compound, space group, functional, remark, energy relative to the composition-weighted average of Na2Zn3Te4 and Li2Zn3Te4 in their P-43m forms [meV per atom]
NaLiZn3Te4, P-43m, PBE+D3, doubtful: it includes the strain energy of another functional's geometry, 4.150